crystal & space group & theory & result & experimental value \\
\hline
LiYMgCl6 & P-31c & r²SCAN & mean electron effective mass 2.80 electron masses & - \\
Ba$_{2}$CoIrGa$_{6}$ & R-3m & r²SCAN & elastic constant (C11) 119 GPa; elastic constant (C12) 69.5 GPa; elastic constant (C13) 57.1 GPa; elastic constant (C33) 124 GPa; elastic constant (C44) 62.1 GPa; elastic constant (C14) -21.0 GPa & - \\
Rb$_{3}$Mo$_{2}$Cl$_{9}$ & P6$_{3}$/mmc & r2SCAN+U+rVV10 & mean electron effective mass 3.20 electron masses & - \\
zirconium pyroarsenate (ZrAs$_{2}$O$_{7}$) & P2$_{1}$/c & r²SCAN & distance to the next valence band 0.00 eV & - \\
cesium triborate (CsB$_{3}$O$_{5}$) & P2$_{1}$2$_{1}$2$_{1}$ & r²SCAN & energy above hull 0.0 meV/atom; cohesive energy 6.31 eV/atom; density 3.31 g/cm³ & density = 3.357 g/cm³ (single crystal, calculated from X-ray cell) \\
Y$_{2}$IrPdIn$_{4}$ & Amm2 & r²SCAN & elastic constant (C11) 116 GPa; elastic constant (C12) 96.4 GPa; elastic constant (C13) 70.3 GPa; elastic constant (C22) 144 GPa; elastic constant (C23) 73.1 GPa; elastic constant (C33) 142 GPa & - \\
NiSiF6·6H2O & R-3 & HSE & theoretical band gap 6.8 eV & - \\
C$_{15}$H$_{11}$BrO & P-1 & r2SCAN+rVV10 & electrons per atom (filled shells, Br 4p) 5.0; band centre from the valence band top (filled shells, Br 4p) -2.36 eV & - \\
delafossite-type NdCuO$_{2}$ & - & r2SCAN shifted to the HSE06 gap & refractive index at long wavelengths 2.05; electronic permittivity 4.21; refractive index at 589 nm 2.14; birefringence at long wavelengths 0.133; birefringence at 589 nm 0.168; Abbe number 16 & - \\
Ti$_{2}$Pt$_{2}$SnGe & Pm & r²SCAN & electron mass (at 7° from [101]) 0.72 m_e; electron mass (across that direction) 0.81 m_e & - \\
Cs$_{3}$RbMn$_{2}$Cl$_{8}$ & P-3m1 & r2SCAN+U+rVV10 & volume 35 Å³ per atom & - \\
Ti$_{3}$MoIn$_{2}$ & Cmmm & r²SCAN & interband ε2 (3 eV) 21; interband ε2 (5 eV) 11 & - \\
Ba$_{2}$Rh$_{2}$Ga & R-3m & r2SCAN+rVV10 & net magnetic moment 0.1 μB per atom & - \\
Ta$_{2}$ZnGa$_{2}$Al$_{3}$ & P-4m2 & r²SCAN & bulk modulus 141 GPa & - \\
FrBaPS4 & Pnma & r2SCAN+rVV10 & energy above hull 0.0 meV/atom; density 4.28 g/cm³; formation energy with spin-orbit coupling -1.436 eV/atom & - \\
K6TaAs4 & P63mc & r2SCAN+rVV10 & band centre from the Fermi level (filled shells, As 4p) -1.23 eV & - \\